| formula | symmetry | case | method | remark | result |
|---|---|---|---|---|---|
| beta-Ga2O3 | C2/m | vacancy-Sn pair (Vac_Ga–Sn_Ga), spin-1/2 complex with charge -1 and roughly Cs symmetry, on one Ga site with 4 bonds to O averaging 1.84 Å and another with 4 averaging 1.84 Å | DD-PBE0 on HSE06 geometries | this charge is never the stable one | integrated spin density summed over all Ga sites -0.02 electrons; integrated spin density summed over all O sites 1.02 electrons; integrated spin density summed over all Sn sites 0.00 electrons |
| wurtzite GaN | - | vacancy-Sn pair (Vac_N–Sn_Ga), spin-1/2 center with charge +1 and roughly C1 symmetry | DD-PBE0 on HSE06 geometries | - | integrated spin density summed over all Ga sites 0.51 electrons; integrated spin density summed over all N sites 0.37 electrons; integrated spin density summed over all Sn sites 0.12 electrons |